DFT results

## the reaction SiN(CH3)2* → N(CH3)2* + Si* on Si-terminated Mo3Si(110)
rev-vdW-DF2 results
remark: this method missed its lab check
barrier height from the adsorbed reactant to the transition state: 0.21 eV

## the reaction SiH3N(CH3)2* → N(CH3)2* + SiH3* on Si/Ti-terminated C54-TiSi2(131) (axes a < b < c)
harmonic transition-state theory on RPBE//rev-vdW-DF2 results
log10 of the forward rate constant in s⁻¹ at 200 °C: 12.0
log10 of the forward rate constant in s⁻¹ at 300 °C: 12.2
log10 of the forward rate constant in s⁻¹ at 400 °C: 12.3
log₁₀(k_−1/s⁻¹), reverse step, per site with θ = 1 for each reacting adsorbate, T = 300 °C: 4.2
log10 of the fraction of gas-phase collisions with the surface that lead to reaction at 300 °C: -1.0

## α-Ta, Ta-vacancy-assisted migration of Ta-site Mn, path: the lowest for long-range travel
PBEsol results
remark: this method missed its lab check
lowest principal component of the activation elastic dipole tensor, transition state minus the orientation average of the ground state (positive if the crystal expands): 3.7 eV
intermediate principal value of the saddle-point elastic dipole tensor relative to the orientation-averaged ground state (positive = expansive): 3.7 eV
max. principal value of the migration dipole tensor, transition state minus orientational average of the ground state (> 0 for expansion): 5.5 eV

## gaseous LaBr, name: lanthanum monobromide
ωB97M-V//ωB97X-D3(BJ) results
remark: a ground state's spin is unsure; spin-contaminated; not a one-electron transition, so may not be a spectrum's first strong band
vertical ionization potential: 5.63 eV

## amorphous indium gallium zinc oxide with an atomic ratio of In:Ga:Zn = 3:1:2, O atom (bonded to 3 In and 1 Ga; 3.98 Å from the defect) at interstitial H (charge -1; as a hydroxyl; nearest metals Ga at 2.4 Å, In at 2.6 Å, In at 2.7 Å, Zn at 3.3 Å and In at 3.6 Å)
LAK on r²SCAN geometries results
remark: such values missed their lab check; a learned potential made the glass; it may ionize in a larger cell; metals trap two of the electrons, and in HSE06 such forms are almost never as stable as charge +1
¹⁷O C_Q: 2.53 MHz

## Br⁻ production by DEA to gas-phase SbF₂Br with SbF₂ as the neutral fragment
ωB97M-V//ωB97X-D3(BJ) results
remark: not checked against measurements
E_th (thermochemical, 0 K): -0.30 eV

## an isolated pair of neutral Sr and Bi atoms, lowest electronic state found, relative to the separate atoms
scalar-relativistic ωB97M-V results
remark: not checked against measurements
energy relative to the separated atoms at R = 0.8 Å: 738.8 eV
energy relative to the separated atoms at R = 0.9 Å: 460.7 eV
energy relative to the separated atoms at R = 1 Å: 296.8 eV

## gas-phase reaction HfCp2Cl2 + HF → HfCp2FCl + HCl
transition-state theory on ωB97M(2)//PBE0-D3(BJ) results
remark: not checked against measurements; the barrier from the reactants' complex may be much higher
log10 of the rate per molecule in s⁻¹ at a co-reactant partial pressure of 100 Pa and 200 °C: -0.8
log10 of the rate per molecule in s⁻¹ at a co-reactant partial pressure of 100 Pa and 300 °C: -0.3
log10 of the rate per molecule in s⁻¹ at a co-reactant partial pressure of 100 Pa and 400 °C: 0.1

## gas-phase DEA channel SnH(CF₃) + e⁻ → SnH⁻ + CF₃
r²SCAN-D4//ωB97X-D3(BJ) results
remark: not checked against measurements
E_th (thermochemical, 0 K): 0.84 eV

## alpha-AlF3 (space group R-3c), interstitial Mg, in the growth that favours it most, with chemical potentials relative to the elements of -1.19 eV for Mg
r²SCAN with HSE06 band edges results
remark: a lower state may be missing; the guest may have taken a host atom's site; not checked against measurements
formation energy (charge 0, Fermi level at VBM): 5.49 eV

## amorphous SiO2 with 4.1 Si-CH3 per nm², O atom (in O2; bonded to O, and to Si of the surface) of reacted O2 (turned into CH3O2 (with CH3 from the slab, on Si)), coverage 0.69 per nm²
HSE06 ΔSCF on r²SCAN+rVV10 geometries results
remark: its lab check passed, but had no case like this; one small patch, and a learned potential made the glass; other products may be lower
O 1s core ionization energy (relative to the vacuum level of the surface with no adsorbate, calibrated using one experimental peak): 538.37 eV
O 1s CLS relative to the substrate component: 1.09 eV

## amorphous InGaZnO₄ generated with a cooling rate of 270 K/ps, Zn atom (bonded to 4 O; 2.77 Å from the defect) at an O vacancy holding one H (charge +1; as H on metal; the missing O was bonded to 1 Ga and 3 Zn; nearest metals Ga at 1.8 Å, Zn at 2.1 Å, Zn at 2.3 Å, Zn at 2.8 Å and Zn at 2.9 Å)
r2SCAN results
remark: such values missed their lab check; a learned potential made the glass
⁶⁷Zn quadrupole coupling C_Q (eQV_zz/h): 34.5 MHz
quadrupole asymmetry parameter η: 0.60

## non-crystalline Al₂O₃ with 7.2 surface OH groups per square nanometer, reaction O-H* + MoOF4 → O-MoOF3* + HF at a full inhibitor layer of bis(dimethylamino)dimethylsilane (bound by SiMe2(NMe2)2 + H* → SiC4H12N* + C2H7N; 1.8 per nm²), less one molecule per cell,, lateral cell area 1.11 nm², under 10 Pa of gas
transition-state theory on HSE06-D3(BJ)//r²SCAN+rVV10 results
remark: not checked against measurements; its electronic state is in doubt; one patch of a glass that a learned potential made; the slab has a lower form; with estimated vibrations
log10 of the net turnover frequency in s⁻¹ at 250 °C, neglecting competing reactions: 4.2
log10 of the net turnover frequency in s⁻¹ at 400 °C, neglecting competing reactions: 4.2
log10 of the net turnover frequency in s⁻¹ at 550 °C, neglecting competing reactions: 4.0

## β1-PdZn, monocrystalline with (001) top facet, current flow in the plane of that facet and normal to [100], zero surface specularity
r²SCAN + a Boltzmann size-effect model results
remark: not checked against measurements; its bulk resistivity comes from a calculation that missed its lab check
thin-film resistivity at 295 K and 5 nm thickness: 29.7 μΩ-cm
thin-film resistivity at 295 K and 10 nm thickness: 17.8 μΩ-cm
thin-film resistivity at 295 K and 20 nm thickness: 11.3 μΩ-cm

## Si-doped polar orthorhombic HfO₂ (Pca2₁) with Si on 6.25% of cation sites, film orientation (001), biaxial strain -3%, one Hf₃₀Si₂O₆₄ SQS, switching path: uniform, via Pbcm, oxygen through the cation planes
r²SCAN+rVV10 results
remark: this method missed its lab check; real films switch at far lower fields
forward-switching intrinsic E_c, from the steepest gradient of the energy–polarization path: 25.6 MV/cm
intrinsic coercive field from max. dE/dP along the path, backward switching: 25.9 MV/cm

## HNEt2 adsorbed on bare Ru(0001), coverage 0.99 per nm², intact
rev-vdW-DF2 results
shortest bond from adsorbate N to surface Ru: 2.25 angstrom

## activated complex for hydrogen diffusion into the aluminum-terminated (100) face of RuAl, weakest-bound H_ads of 7 per cell (9.8 atoms nm⁻²), between its minimum-energy sites on the surface and in the first 2.15 Å below, coadsorbates staying on the surface
rev-vdW-DF2 results
signed vertical distance of H above the clean slab's top atoms: -0.79 angstrom
shortest H–Ru distance: 1.65 angstrom
shortest H–Al distance: 1.78 angstrom
nearest-neighbor H–H distance between this atom and the rest of the layer: 2.17 angstrom
Bader charge on H: -0.47 e

## a-SiBCN (8 at.% H, Si₂₈B₂₄N₅₄C₈H₁₀ supercell), reaction B-N + H2O → B-OH + H-N of one molecule with one B-N bond, at one representative 1.49 Å bond, attacked B coordinated to 2 N and 1 C, leaving N coordinated to 1 B and 2 Si at 104° and 129° to that bond
transition-state theory on r²SCAN+rVV10 results
remark: not checked against measurements; the glass is a bond-switching model; this glass's gap and easiest reactions may be those of defects; may be several orders of magnitude too high; no tunnelling or back reaction
common logarithm of the rate constant in s⁻¹ at T = 25 °C, given a molecule neighboring the bond: -15.2
log10 per-bond rate (s⁻¹, equilibrated with 1 bar of gas, 25 °C): -15.2

## W(110) with 8.0 F per nm² on its terrace, etch step *WF4 + *F → WF5(g) (the W is an adatom, and takes F from the terrace), 1.13 nm² cell
r²SCAN+rVV10 results
remark: the open-shell product is less sure
ΔZPE of reaction with the products at infinite separation: -0.04 eV

## initially clean Si(111)-(2×2) adatom–rest-atom surface after adsorption of 11.7 H atoms per nm², reaction 1/2 H2(g) → H(surface), 1.53 nm² surface cell
rev-vdW-DF2//r²SCAN+rVV10 results
remark: r2SCAN+rVV10 missed its lab check on metals; a rebuilt layer, which a real surface needn't reach
ΔE_r averaged over coverage from 0 to this value: -0.64 eV
average reaction energy from 10.4 per nm² to this coverage: -0.13 eV

## clean Mo(110), surface Mo atom (bonded to 14 Mo; 2.1 Å below the surface's top heavy atom; one of 16 alike)
PBEsol ΔSCF on r²SCAN+rVV10 geometries results
Mo 3d5/2 core-level binding energy relative to E_F (calibrated against one experimental peak): 228.01 eV
Mo 3d5/2 CLS relative to the substrate component: 0.12 eV

## amorphous indium gallium zinc oxide with an atomic ratio of In:Ga:Zn = 4:2:3, O atom (bonded to 3 In at 2.04 to 2.12 Å), pristine structure from quench run 2
r2SCAN results
remark: such values missed their lab check; a learned potential made the glass
¹⁷O C_Q: 6.24 MHz
quadrupole asymmetry parameter η: 0.27

## Σ59 (7-13)[11-2] symmetric tilt grain boundary in CsCl-type NiAl
r2SCAN results
remark: not checked against measurements
excess energy of the grain boundary per unit area: 1.327 J m⁻²
interfacial excess volume per unit area: 0.35 angstrom

## the Si adatom on Si-terminated ThSi2-type LaSi2(112), ideal cut, lowest-energy termination
RPBE results
remark: not checked against measurements; this ideal face wouldn't be stable in equilibrium
effective formation energy (stoichiometric bulk reference, 300 °C): 0.04 eV